First-principles data

r2SCAN with HSE06 band edges run on iron trigallide (FeGa₃) in P4₂/mnm, substitutional Sn on the Ga site, Wyckoff 8j, x = 0.34, y = 0.34, z = 0.26 finished: zero-phonon line for hole capture in charge state 0 = 0.66 eV, relaxation energy for hole capture in charge state 0 = 0.10 eV, Eem (radiative h⁺ capture, initial charge 0) = 0.56 eV, emission bandwidth at 300 K for hole capture by a center of charge 0 = 0.17 eV
r2SCAN with HSE06 band edges run on La₂O₈S₂Ta₃ in Pnnm, interstitial H finished: zero-phonon energy for electron capture at a centre of charge +1 = 1.01 eV, E_rel (e⁻ capture at q = +1) = 0.69 eV, avg. phonon energy (e⁻ capture at q = +1) = 32 meV, lower bound to the Huang-Rhys S factor for electron capture at a centre in charge state +1 = 21.2, classical ΔEb for nonradiative electron capture at charge +1 = 0.04 eV
r2SCAN+rVV10 with HSE06 band edges run on AsInSe₃ in C2/m, substitutional Mg on the In site (remark: further charges may be stable) finished: zero-phonon energy for electron capture at a centre of charge 0 = 0.58 eV, E_rel (e⁻ capture at q = 0) = 0.47 eV, avg. phonon energy (e⁻ capture at q = 0) = 20 meV, lower bound to the Huang-Rhys S factor for electron capture at a centre in charge state 0 = 23.7, classical ΔEb for nonradiative electron capture at charge 0 = 0.01 eV
r2SCAN with HSE06 band edges run on F₅HfRb in Cmce, substitutional Nb on the Hf site finished: zero-phonon line for hole capture in charge state 0 = 5.26 eV, relaxation energy for hole capture in charge state 0 = 1.41 eV, average phonon energy for hole capture in charge state 0 = 62 meV, lower-bound estimate of the Huang–Rhys parameter S for hole trapping in charge state 0 = 22.7, ΔEb (classical, nonradiative hole capture, q = 0) = 2.63 eV, Eem (radiative h⁺ capture, initial charge 0) = 3.85 eV
r2SCAN with HSE06 band edges run on Ca₅S₆Sr in C2/m, substitutional Li on the Sr site finished: zero-phonon energy for electron capture at a centre of charge 0 = 2.97 eV, E_rel (e⁻ capture at q = 0) = 0.53 eV, avg. phonon energy (e⁻ capture at q = 0) = 31 meV, lower bound to the Huang-Rhys S factor for electron capture at a centre in charge state 0 = 17.0, classical ΔEb for nonradiative electron capture at charge 0 = 2.83 eV, emission peak energy for radiative electron capture in charge state 0 = 2.44 eV
r2SCAN with HSE06 band edges run on Zn2SeS in P-4m2, V on Zn's site finished: zero-phonon line for hole capture in charge state 0 = 1.55 eV, relaxation energy for hole capture in charge state 0 = 0.44 eV, average phonon energy for hole capture in charge state 0 = 28 meV, lower-bound estimate of the Huang–Rhys parameter S for hole trapping in charge state 0 = 15.6, ΔEb (classical, nonradiative hole capture, q = 0) = 0.70 eV, Eem (radiative h⁺ capture, initial charge 0) = 1.11 eV
r2SCAN with HSE06 band edges run on ZnInGaO4 in Cmcm, Zn vacancy finished: zero-phonon energy for electron capture at a centre of charge -1 = 1.01 eV, E_rel (e⁻ capture at q = -1) = 0.93 eV, avg. phonon energy (e⁻ capture at q = -1) = 50 meV, lower bound to the Huang-Rhys S factor for electron capture at a centre in charge state -1 = 18.7, classical ΔEb for nonradiative electron capture at charge -1 = 0.00 eV
r2SCAN with HSE06 band edges run on RbPt2S3 in R-3m, F on S's site finished: zero-phonon energy for electron capture at a centre of charge +1 = 1.12 eV, E_rel (e⁻ capture at q = +1) = 0.46 eV, avg. phonon energy (e⁻ capture at q = +1) = 25 meV, lower bound to the Huang-Rhys S factor for electron capture at a centre in charge state +1 = 18.2, classical ΔEb for nonradiative electron capture at charge +1 = 0.24 eV, emission peak energy for radiative electron capture in charge state +1 = 0.66 eV